r²SCAN ΔSCF on r²SCAN+rVV10 geometries predicts that a surface Ti atom (bonded to 5 O, and to O of the adsorbate; 1.7 Å below the adsorbate-free surface's top heavy atom) beside intact adsorbed MoO2Cl2 on surface-hydroxylated anatase TiO$_2$(001) (4.7 OH_t/nm²) (coverage 0.78 × 10¹⁴ cm⁻²) (remark: its lab check passed, but had no case like this; the real surface's full reconstruction is left out; its calibration, in a metal, may not carry over; less sure for a transition metal in a compound) has a core-level Ti 2p3/2 binding energy (from the vacuum level of the adsorbate-free surface, calibrated to one measured line) of 463.67 eV.